Relaxed structures from a DFT study of Cl substituting for Si at the coincidence interface of Si-terminated NiSi2(111) with Ta-terminated WC-type TaN(0001)

They can include metastable forms and reference structures, such as a clean host or a free molecule. Learned potentials proposed many of the starting structures, and made any amorphous part.

A periodic cell (ClN36Ni35Si69Ta48), relaxed in r2SCAN with the first 45 atoms held:
189
Lattice="9.52 3.2978 0 -7.616 6.5957 0 0 0 26.9676" pbc="T T T"
Si 3.81 4.396 0.139
N -1.902 5.495 21.661
N 4.791 1.666 21.769
N 1.925 2.19 21.811
N -0.964 2.732 21.757
N 6.663 3.867 21.811
N 0.955 4.912 21.769
N -4.764 6.065 21.757
N -7.614 6.595 21.839
N 5.684 6.611 21.769
N 2.842 7.132 21.811
N 0.023 7.69 21.757
N 3.81 4.396 21.869
Ta -2.245 3.911 23.131
Ta -0.358 5.991 23.131
Ta -3.103 6.585 23.131
Ta 6.404 2.234 23.228
Ta 0.64 3.231 23.228
Ta 4.386 7.724 23.228
Ta -1.256 1.156 23.312
Ta -5.983 7.106 23.312
Ta 1.533 8.225 23.312
Ta 3.572 2.708 23.351
Ta 5.392 5.034 23.351
Ta 2.467 5.447 23.351
Si -1.953 3.098 25.421
Si 5.538 3.337 25.393
Si 2.029 3.43 25.393
Si 3.864 6.422 25.393
Si -7.614 6.595 25.382
Si -3.953 6.738 25.421
Si 0.2 6.65 25.421
Ni -1.902 5.495 25.767
Ni 0.037 2.178 26.053
Ni -5.744 5.476 26.053
Ni 0.002 8.833 26.053
Ni 3.757 2.24 26.371
Ni 5.704 5.428 26.371
Ni 1.97 5.52 26.371
Si -3.798 4.416 26.811
Si -0.019 4.393 26.811
Si -1.889 7.677 26.811
Si 1.878 1.098 26.934
Si 7.633 4.372 26.934
Si 1.92 7.719 26.934
Si -1.902 5.52 1.295
Si -0.002 2.221 1.44
Si -5.718 5.524 1.436
Si 0.006 8.816 1.438
Si 3.804 2.244 1.631
Si 1.926 5.518 1.627
Si 5.701 5.514 1.624
Ni -0.046 4.41 2.241
Ni -3.804 4.482 2.229
Ni -1.86 7.693 2.236
Ni 1.869 1.106 2.301
Ni 7.649 4.408 2.298
Ni 1.904 7.759 2.297
Ni 3.817 4.433 2.449
Si -1.931 3.336 3.042
Si -0.003 0.03 3.104
Si 1.881 3.326 3.058
Si 5.736 3.307 3.071
Si 0.014 6.612 3.061
Si -3.792 6.653 3.051
Si 3.819 6.662 3.071
Si 1.89 1.15 4.624
Si -0.029 4.443 4.593
Si -3.807 4.503 4.584
Si 7.621 4.45 4.623
Si -1.867 7.733 4.59
Si 1.905 7.764 4.625
Si 3.818 4.466 4.699
Ni -0.013 0.054 5.435
Ni 5.724 3.337 5.39
Ni -1.957 3.361 5.374
Ni 1.898 3.361 5.363
Ni 0.033 6.629 5.408
Ni -3.789 6.708 5.39
Ni 3.824 6.689 5.391
Si -0.018 2.292 6.11
Si 3.805 2.293 6.218
Si 5.697 5.547 6.202
Si -5.685 5.584 6.156
Si -1.904 5.566 6.181
Si 1.936 5.553 6.202
Si -0.016 8.835 6.191
Si -0.012 0.091 7.733
Si -1.938 3.419 7.733
Si 1.914 3.413 7.707
Si 5.686 3.37 7.74
Si 3.839 6.696 7.735
Si -3.777 6.706 7.752
Si -0.001 6.664 7.765
Ni 0.008 2.345 8.354
Ni -5.684 5.596 8.439
Ni -1.906 5.596 8.471
Ni 1.956 5.563 8.533
Ni 5.679 5.571 8.522
Ni -0.054 8.888 8.496
Ni 3.799 2.331 8.566
Si 1.875 1.198 9.19
Si 7.639 4.544 9.196
Si 1.895 7.804 9.166
Si -3.743 4.509 9.41
Si -0.064 4.574 9.449
Si 3.84 4.497 9.465
Si -1.955 7.709 9.464
Si 0.04 2.358 10.607
Si -5.738 5.586 10.736
Si -0.09 8.89 10.796
Si 3.772 2.311 10.927
Si 1.976 5.601 10.878
Si 5.715 5.607 10.92
Ni 1.783 1.21 11.434
Ni 7.72 4.453 11.418
Ni 1.87 7.838 11.386
Ni -3.974 4.465 11.704
Ni 0.154 4.702 11.772
Ni 3.832 4.482 11.91
Ni -2.02 7.873 11.862
Si 1.93 3.336 12.395
Si 5.876 3.494 12.435
Si -1.987 5.546 12.402
Si -7.575 6.572 12.368
Si -4.184 6.687 12.371
Si 3.618 6.751 12.423
Si 0.086 7.019 12.386
Cl -1.187 2.738 12.958
Ta 1.624 8.159 14.433
Ta 3.527 2.759 14.532
Ta 8.205 4.284 14.525
Ta 2.55 5.427 14.526
Ta -5.987 7.156 14.466
Ta 0.606 3.276 14.587
Ta -2.32 3.88 14.618
Ta -5.031 4.426 14.581
Ta 5.347 4.958 14.559
Ta -0.308 5.974 14.604
Ta -3.14 6.661 14.627
Ta -1.263 8.726 14.575
N 1.911 9.87 15.947
N 1.919 2.203 15.991
N -0.981 2.717 16.024
N 6.643 3.817 16.003
N 3.809 4.384 16.02
N 0.968 4.911 16.033
N -4.761 6.072 16.027
N 2.874 7.114 15.976
N 0.031 7.659 16.011
N 4.769 1.662 16.058
N -1.909 5.478 16.057
N 5.698 6.585 16.06
Ta 8.25 4.377 17.441
Ta -6.032 7.141 17.433
Ta 1.596 8.232 17.425
Ta 3.491 2.743 17.462
Ta 0.634 3.278 17.454
Ta -2.225 3.83 17.466
Ta 5.394 4.933 17.466
Ta 2.544 5.485 17.455
Ta -0.307 6.031 17.458
Ta -3.175 6.593 17.471
Ta 4.437 7.691 17.458
Ta -1.259 8.783 17.459
N 4.763 1.657 18.903
N 1.91 2.187 18.904
N -0.949 2.726 18.893
N 6.666 3.844 18.907
N 3.809 4.39 18.918
N 0.965 4.93 18.898
N -1.901 5.488 18.886
N -4.772 6.045 18.895
N 5.699 6.582 18.904
N 2.851 7.136 18.9
N 0.015 7.693 18.891
N 1.906 9.883 18.894
Ta 6.358 2.205 20.35
Ta 0.643 3.28 20.348
Ta -2.227 3.834 20.316
Ta -0.303 6.039 20.314
Ta -3.175 6.603 20.316
Ta 4.429 7.692 20.349
Ta 1.585 0.549 20.362
Ta 3.497 2.75 20.381
Ta 8.251 4.387 20.363
Ta 5.388 4.944 20.382
Ta 2.543 5.485 20.379
Ta 1.594 8.24 20.359

A periodic cell (ClN36Ni35Si69Ta48), relaxed in r2SCAN with the first 45 atoms held:
189
Lattice="9.52 3.2978 0 -7.616 6.5957 0 0 0 26.9676" pbc="T T T"
Si 3.81 4.396 0.139
N -1.902 5.495 21.661
N 4.791 1.666 21.769
N 1.925 2.19 21.811
N -0.964 2.732 21.757
N 6.663 3.867 21.811
N 0.955 4.912 21.769
N -4.764 6.065 21.757
N -7.614 6.595 21.839
N 5.684 6.611 21.769
N 2.842 7.132 21.811
N 0.023 7.69 21.757
N 3.81 4.396 21.869
Ta -2.245 3.911 23.131
Ta -0.358 5.991 23.131
Ta -3.103 6.585 23.131
Ta 6.404 2.234 23.228
Ta 0.64 3.231 23.228
Ta 4.386 7.724 23.228
Ta -1.256 1.156 23.312
Ta -5.983 7.106 23.312
Ta 1.533 8.225 23.312
Ta 3.572 2.708 23.351
Ta 5.392 5.034 23.351
Ta 2.467 5.447 23.351
Si -1.953 3.098 25.421
Si 5.538 3.337 25.393
Si 2.029 3.43 25.393
Si 3.864 6.422 25.393
Si -7.614 6.595 25.382
Si -3.953 6.738 25.421
Si 0.2 6.65 25.421
Ni -1.902 5.495 25.767
Ni 0.037 2.178 26.053
Ni -5.744 5.476 26.053
Ni 0.002 8.833 26.053
Ni 3.757 2.24 26.371
Ni 5.704 5.428 26.371
Ni 1.97 5.52 26.371
Si -3.798 4.416 26.811
Si -0.019 4.393 26.811
Si -1.889 7.677 26.811
Si 1.878 1.098 26.934
Si 7.633 4.372 26.934
Si 1.92 7.719 26.934
Si -1.902 5.496 1.296
Si 0 2.192 1.434
Si -5.715 5.499 1.434
Si 0.007 8.795 1.434
Si 3.804 2.214 1.626
Si 1.923 5.491 1.626
Si 5.701 5.482 1.625
Ni -3.804 4.449 2.228
Ni -0.045 4.372 2.23
Ni -1.857 7.667 2.23
Ni 1.872 1.076 2.298
Ni 7.654 4.379 2.298
Ni 1.903 7.734 2.298
Ni 3.81 4.396 2.441
Si -1.93 3.3 3.043
Si -3.789 6.618 3.042
Si 0.014 6.569 3.043
Si 1.879 3.288 3.062
Si 5.736 3.278 3.061
Si -7.614 6.595 3.111
Si 3.817 6.624 3.061
Si 1.898 1.089 4.623
Si -3.812 4.439 4.577
Si -0.032 4.369 4.579
Si 7.63 4.394 4.622
Si -1.861 7.678 4.578
Si 1.902 7.705 4.623
Si 3.81 4.396 4.689
Ni -1.961 3.3 5.376
Ni 1.892 3.291 5.375
Ni 5.727 3.288 5.375
Ni 0.029 6.543 5.376
Ni -3.774 6.644 5.374
Ni 3.812 6.61 5.375
Ni -7.615 6.595 5.453
Si -0.025 2.235 6.136
Si -5.664 5.502 6.134
Si -0.015 8.752 6.136
Si 3.815 2.224 6.202
Si -1.902 5.496 6.191
Si 1.927 5.479 6.202
Si 5.689 5.486 6.202
Si -1.946 3.326 7.73
Si 1.906 3.313 7.716
Si 5.698 3.291 7.716
Si -0.004 6.543 7.73
Si -3.76 6.617 7.729
Si 3.822 6.585 7.716
Si 1.904 9.892 7.743
Ni -0.013 2.273 8.404
Ni -5.638 5.47 8.402
Ni -0.06 8.743 8.405
Ni 3.827 2.241 8.544
Ni -1.904 5.495 8.497
Ni 1.934 5.458 8.545
Ni 5.665 5.488 8.546
Si 1.885 1.082 9.122
Si 7.64 4.387 9.122
Si 1.901 7.719 9.12
Si 3.807 4.395 9.448
Si -3.713 4.407 9.465
Si -0.057 4.473 9.465
Si -1.944 7.605 9.467
Si 0.01 2.284 10.714
Si -5.646 5.442 10.713
Si -0.084 8.76 10.715
Si 3.825 2.232 10.902
Si 1.922 5.462 10.902
Si 5.67 5.494 10.903
Ni 1.885 1.114 11.314
Ni 7.608 4.372 11.314
Ni 1.923 7.7 11.312
Ni -3.802 4.276 11.862
Ni 3.805 4.397 11.89
Ni 0.097 4.465 11.863
Ni -2.016 7.744 11.865
Si -1.679 2.982 12.393
Si 1.924 3.126 12.417
Si 5.844 3.4 12.417
Si -4.197 6.553 12.395
Si 3.644 6.663 12.419
Si 0.156 6.952 12.395
Si -1.905 5.495 12.454
Cl 0.001 0 12.834
Ta 1.651 0.603 14.485
Ta 8.175 4.424 14.486
Ta 1.602 8.162 14.484
Ta 3.54 2.788 14.552
Ta 0.59 3.318 14.573
Ta -2.3 3.872 14.629
Ta -5.034 4.425 14.572
Ta 5.337 4.966 14.553
Ta 2.551 5.434 14.553
Ta -0.299 5.962 14.629
Ta -3.109 6.65 14.629
Ta -1.264 8.744 14.573
N -7.614 6.594 15.941
N 1.92 2.219 15.988
N -0.989 2.728 16.017
N 6.64 3.848 15.988
N 3.81 4.396 16.034
N -4.756 6.088 16.016
N 2.869 7.121 15.987
N 0.038 7.671 16.015
N 4.778 1.671 16.058
N 0.965 4.92 16.059
N -1.902 5.495 16.082
N 5.686 6.597 16.059
Ta 1.583 0.556 17.43
Ta 8.249 4.388 17.431
Ta 1.597 8.245 17.43
Ta 3.493 2.751 17.467
Ta 0.633 3.286 17.458
Ta -2.227 3.841 17.472
Ta -5.084 4.404 17.458
Ta 5.393 4.944 17.467
Ta 2.544 5.493 17.467
Ta -0.307 6.042 17.472
Ta -3.173 6.604 17.472
Ta -1.256 8.796 17.458
N 4.765 1.664 18.904
N 1.909 2.193 18.905
N -0.95 2.731 18.895
N 6.668 3.852 18.904
N 3.81 4.396 18.922
N 0.966 4.935 18.904
N -1.902 5.495 18.89
N -4.772 6.053 18.895
N -7.614 6.595 18.89
N 5.698 6.59 18.904
N 2.852 7.144 18.904
N 0.015 7.703 18.895
Ta -2.228 3.837 20.318
Ta -0.303 6.043 20.318
Ta -3.175 6.607 20.318
Ta 1.585 0.552 20.361
Ta 6.358 2.209 20.35
Ta 3.498 2.753 20.383
Ta 0.642 3.282 20.35
Ta 8.251 4.391 20.361
Ta 5.389 4.947 20.383
Ta 2.544 5.488 20.383
Ta 4.429 7.697 20.35
Ta 1.594 8.245 20.361

A periodic cell (ClN36Ni35Si69Ta48), relaxed in r2SCAN with the first 45 atoms held:
189
Lattice="9.52 3.2978 0 -7.616 6.5957 0 0 0 26.9676" pbc="T T T"
Si 3.81 4.396 0.139
N -1.902 5.495 21.661
N 4.791 1.666 21.769
N 1.925 2.19 21.811
N -0.964 2.732 21.757
N 6.663 3.867 21.811
N 0.955 4.912 21.769
N -4.764 6.065 21.757
N -7.614 6.595 21.839
N 5.684 6.611 21.769
N 2.842 7.132 21.811
N 0.023 7.69 21.757
N 3.81 4.396 21.869
Ta -2.245 3.911 23.131
Ta -0.358 5.991 23.131
Ta -3.103 6.585 23.131
Ta 6.404 2.234 23.228
Ta 0.64 3.231 23.228
Ta 4.386 7.724 23.228
Ta -1.256 1.156 23.312
Ta -5.983 7.106 23.312
Ta 1.533 8.225 23.312
Ta 3.572 2.708 23.351
Ta 5.392 5.034 23.351
Ta 2.467 5.447 23.351
Si -1.953 3.098 25.421
Si 5.538 3.337 25.393
Si 2.029 3.43 25.393
Si 3.864 6.422 25.393
Si -7.614 6.595 25.382
Si -3.953 6.738 25.421
Si 0.2 6.65 25.421
Ni -1.902 5.495 25.767
Ni 0.037 2.178 26.053
Ni -5.744 5.476 26.053
Ni 0.002 8.833 26.053
Ni 3.757 2.24 26.371
Ni 5.704 5.428 26.371
Ni 1.97 5.52 26.371
Si -3.798 4.416 26.811
Si -0.019 4.393 26.811
Si -1.889 7.677 26.811
Si 1.878 1.098 26.934
Si 7.633 4.372 26.934
Si 1.92 7.719 26.934
Si -1.9 5.499 1.293
Si 0.004 2.2 1.434
Si -5.712 5.504 1.435
Si 0.011 8.797 1.435
Si 3.806 2.221 1.627
Si 1.93 5.498 1.626
Si 5.706 5.483 1.624
Ni -3.799 4.449 2.218
Ni -0.04 4.384 2.227
Ni -1.857 7.668 2.226
Ni 1.872 1.083 2.299
Ni 7.663 4.382 2.295
Ni 1.909 7.739 2.302
Ni 3.815 4.404 2.45
Si -1.921 3.306 3.032
Si -3.789 6.617 3.032
Si 0.017 6.58 3.045
Si 0.008 0.003 3.119
Si 1.88 3.297 3.06
Si 5.745 3.28 3.054
Si 3.824 6.634 3.066
Si 1.901 1.097 4.624
Si -3.798 4.443 4.567
Si -0.019 4.39 4.575
Si 7.647 4.402 4.62
Si -1.858 7.684 4.576
Si 1.914 7.717 4.63
Si 3.822 4.411 4.699
Ni -1.938 3.311 5.358
Ni 1.894 3.306 5.373
Ni 5.747 3.292 5.362
Ni -3.777 6.638 5.354
Ni 0.035 6.568 5.38
Ni 3.832 6.632 5.386
Ni -7.604 6.599 5.467
Si -0.015 2.24 6.14
Si 3.826 2.225 6.16
Si -5.656 5.517 6.168
Si -1.896 5.508 6.175
Si 1.939 5.5 6.188
Si 5.714 5.495 6.18
Si -0.003 8.77 6.168
Si -1.919 3.34 7.709
Si 1.915 3.337 7.712
Si 5.725 3.302 7.701
Si -3.756 6.618 7.707
Si 0.013 6.565 7.734
Si 3.852 6.612 7.732
Si 0.009 0.007 7.763
Ni 0 2.276 8.408
Ni 3.842 2.246 8.455
Ni -5.638 5.503 8.466
Ni -1.894 5.511 8.479
Ni 1.961 5.495 8.51
Ni 5.712 5.495 8.5
Ni -0.044 8.768 8.461
Si 1.921 1.138 9.156
Si 7.647 4.41 9.169
Si 1.91 7.715 9.171
Si -3.699 4.399 9.438
Si 3.825 4.408 9.403
Si -0.014 4.485 9.414
Si -1.935 7.623 9.452
Si -0.003 2.238 10.689
Si 3.862 2.199 10.771
Si -5.669 5.41 10.758
Si -0.079 8.773 10.774
Si 1.938 5.498 10.897
Si 5.742 5.484 10.858
Ni 1.833 1.009 11.375
Ni 7.667 4.342 11.389
Ni 1.908 7.784 11.387
Ni 0.053 4.514 11.747
Ni 3.888 4.468 11.75
Ni -3.841 4.256 11.819
Ni -1.995 7.759 11.873
Si -4.133 6.479 12.34
Si 1.873 9.866 12.334
Si -1.606 2.986 12.402
Si 5.845 3.421 12.439
Si 3.612 6.651 12.442
Si 0.163 6.888 12.362
Si -1.909 5.468 12.476
Cl 1.995 2.594 12.91
Ta 8.182 4.372 14.413
Ta 1.611 8.186 14.425
Ta 1.606 0.574 14.465
Ta 5.334 4.966 14.549
Ta 3.595 2.78 14.621
Ta 0.54 3.325 14.61
Ta -2.314 3.857 14.627
Ta -5.04 4.432 14.58
Ta 2.533 5.456 14.572
Ta -0.294 5.967 14.628
Ta -3.124 6.638 14.618
Ta -1.247 8.733 14.58
N 1.906 9.886 15.909
N 1.907 2.209 15.995
N -0.982 2.732 16.017
N 6.647 3.841 15.98
N -4.766 6.078 16.015
N 2.87 7.123 15.983
N 0.034 7.671 16.016
N 4.777 1.664 16.07
N 3.813 4.401 16.052
N 0.957 4.923 16.065
N -1.909 5.494 16.074
N 5.684 6.588 16.062
Ta 1.579 0.553 17.428
Ta 8.249 4.386 17.419
Ta 1.596 8.243 17.421
Ta 3.49 2.749 17.482
Ta 0.631 3.284 17.464
Ta -2.23 3.839 17.471
Ta 5.396 4.941 17.469
Ta 2.542 5.492 17.473
Ta -0.311 6.044 17.472
Ta -3.176 6.601 17.471
Ta 4.434 7.699 17.458
Ta -1.255 8.795 17.46
N 4.765 1.66 18.909
N 1.906 2.189 18.906
N -0.952 2.729 18.894
N 6.67 3.851 18.902
N 3.81 4.397 18.927
N 0.964 4.936 18.907
N -1.904 5.494 18.889
N -4.774 6.052 18.894
N 5.698 6.588 18.905
N 2.85 7.144 18.903
N 0.016 7.702 18.893
N 1.903 9.891 18.887
Ta -2.228 3.836 20.317
Ta -0.304 6.043 20.318
Ta -3.176 6.605 20.318
Ta 1.584 0.551 20.361
Ta 6.359 2.209 20.35
Ta 3.497 2.753 20.386
Ta 0.641 3.282 20.352
Ta 8.251 4.39 20.359
Ta 5.389 4.947 20.384
Ta 2.543 5.488 20.385
Ta 4.429 7.696 20.35
Ta 1.593 8.245 20.359

A periodic cell (ClN36Ni35Si69Ta48), relaxed in r2SCAN with the first 45 atoms held:
189
Lattice="9.52 3.2978 0 -7.616 6.5957 0 0 0 26.9676" pbc="T T T"
Si 3.81 4.396 0.139
N -1.902 5.495 21.661
N 4.791 1.666 21.769
N 1.925 2.19 21.811
N -0.964 2.732 21.757
N 6.663 3.867 21.811
N 0.955 4.912 21.769
N -4.764 6.065 21.757
N -7.614 6.595 21.839
N 5.684 6.611 21.769
N 2.842 7.132 21.811
N 0.023 7.69 21.757
N 3.81 4.396 21.869
Ta -2.245 3.911 23.131
Ta -0.358 5.991 23.131
Ta -3.103 6.585 23.131
Ta 6.404 2.234 23.228
Ta 0.64 3.231 23.228
Ta 4.386 7.724 23.228
Ta -1.256 1.156 23.312
Ta -5.983 7.106 23.312
Ta 1.533 8.225 23.312
Ta 3.572 2.708 23.351
Ta 5.392 5.034 23.351
Ta 2.467 5.447 23.351
Si -1.953 3.098 25.421
Si 5.538 3.337 25.393
Si 2.029 3.43 25.393
Si 3.864 6.422 25.393
Si -7.614 6.595 25.382
Si -3.953 6.738 25.421
Si 0.2 6.65 25.421
Ni -1.902 5.495 25.767
Ni 0.037 2.178 26.053
Ni -5.744 5.476 26.053
Ni 0.002 8.833 26.053
Ni 3.757 2.24 26.371
Ni 5.704 5.428 26.371
Ni 1.97 5.52 26.371
Si -3.798 4.416 26.811
Si -0.019 4.393 26.811
Si -1.889 7.677 26.811
Si 1.878 1.098 26.934
Si 7.633 4.372 26.934
Si 1.92 7.719 26.934
Si -1.896 5.493 1.288
Si 0.013 2.191 1.429
Si -5.697 5.492 1.43
Si 0.025 8.786 1.429
Si 3.82 2.208 1.623
Si 1.94 5.487 1.623
Si 5.719 5.464 1.62
Ni -3.785 4.425 2.218
Ni -0.039 4.377 2.211
Ni -1.839 7.661 2.227
Ni 1.886 1.071 2.297
Ni 7.68 4.363 2.285
Ni 1.928 7.73 2.295
Ni 3.829 4.385 2.444
Si -1.904 3.28 3.024
Si 1.882 3.287 3.038
Si -3.771 6.596 3.005
Si 0.039 6.568 3.035
Si 5.764 3.269 3.054
Si -7.593 6.584 3.116
Si 3.837 6.612 3.061
Si 1.923 1.077 4.616
Si -3.776 4.399 4.561
Si -0.013 4.37 4.555
Si 7.675 4.366 4.61
Si -1.826 7.662 4.575
Si 1.946 7.698 4.618
Si 3.841 4.375 4.687
Ni -1.911 3.257 5.348
Ni 1.884 3.295 5.338
Ni -3.744 6.6 5.319
Ni 5.776 3.266 5.367
Ni 0.079 6.547 5.362
Ni 3.848 6.587 5.38
Ni -7.571 6.582 5.467
Si 3.817 2.203 6.068
Si -5.631 5.475 6.127
Si -1.857 5.457 6.111
Si 0.012 2.212 6.162
Si 1.97 5.461 6.2
Si 5.733 5.47 6.183
Si 0.036 8.747 6.162
Si -1.882 3.265 7.705
Si 1.908 3.302 7.703
Si 5.732 3.283 7.709
Si 0.103 6.507 7.702
Si 3.877 6.529 7.734
Si -3.74 6.564 7.658
Si -7.545 6.579 7.771
Ni 3.802 2.211 8.299
Ni -5.585 5.424 8.396
Ni -1.821 5.437 8.382
Ni 0.027 2.228 8.458
Ni 5.738 5.461 8.511
Ni 0.01 8.734 8.464
Ni 1.99 5.443 8.55
Si -1.867 7.611 8.975
Si 1.948 1.071 9.191
Si 7.673 4.366 9.182
Si 1.971 7.684 9.153
Si 3.88 4.285 9.45
Si -3.618 4.365 9.398
Si 0.016 4.446 9.443
Si -5.552 5.414 10.657
Si 0.141 2.254 10.778
Cl -3.008 7.802 10.771
Si 0.077 8.714 10.827
Si 2.062 5.408 10.906
Si 5.771 5.372 10.868
Ni 7.795 4.333 11.397
Ni 2.093 7.752 11.365
Ni 1.848 0.954 11.481
Ni -3.692 4.174 11.764
Ni 0.18 4.423 11.854
Ni 3.92 4.416 11.979
Si 0.46 6.726 12.342
Si -1.59 2.982 12.41
Si 2.02 3.091 12.412
Si 3.776 6.628 12.422
Ni -1.552 7.722 12.414
Si 1.929 9.835 12.377
Si 6.014 3.48 12.542
Si -1.932 5.454 12.511
Si -4.463 6.125 12.659
Ta 8.185 4.393 14.44
Ta 1.581 0.588 14.478
Ta 3.52 2.757 14.509
Ta 2.538 5.459 14.527
Ta 1.625 8.193 14.473
Ta 0.585 3.324 14.569
Ta -2.298 3.853 14.649
Ta -5.058 4.424 14.629
Ta 5.337 4.985 14.577
Ta -0.317 6.018 14.591
Ta -3.111 6.633 14.643
Ta -1.237 8.772 14.668
N -0.004 0.003 15.944
N 1.904 2.225 15.98
N -0.986 2.733 16.018
N 6.643 3.866 16.014
N 3.796 4.396 16.015
N 0.955 4.93 16.036
N -4.77 6.078 16.039
N 2.857 7.129 16.007
N 0.031 7.682 16.041
N 4.77 1.676 16.069
N -1.911 5.494 16.079
N 5.69 6.591 16.086
Ta 1.578 0.559 17.436
Ta 8.248 4.395 17.434
Ta 1.591 8.248 17.44
Ta 6.352 2.206 17.483
Ta 3.483 2.755 17.458
Ta 0.629 3.292 17.451
Ta -2.229 3.843 17.478
Ta 5.386 4.947 17.476
Ta 2.535 5.495 17.459
Ta -0.312 6.045 17.466
Ta -3.18 6.609 17.479
Ta 4.431 7.703 17.476
N -0.001 0.002 18.898
N 4.756 1.666 18.91
N 1.905 2.197 18.904
N -0.951 2.734 18.897
N 6.665 3.857 18.914
N 3.802 4.397 18.922
N 0.961 4.938 18.9
N -1.904 5.499 18.892
N -4.776 6.056 18.903
N 5.697 6.59 18.915
N 2.846 7.144 18.91
N 0.013 7.701 18.902
Ta 0.641 3.284 20.348
Ta -2.228 3.838 20.32
Ta -0.305 6.044 20.318
Ta -3.177 6.608 20.321
Ta 1.583 0.554 20.363
Ta 6.356 2.211 20.356
Ta 3.494 2.755 20.382
Ta 8.25 4.393 20.363
Ta 5.386 4.948 20.386
Ta 2.541 5.489 20.381
Ta 4.427 7.697 20.355
Ta 1.592 8.246 20.365
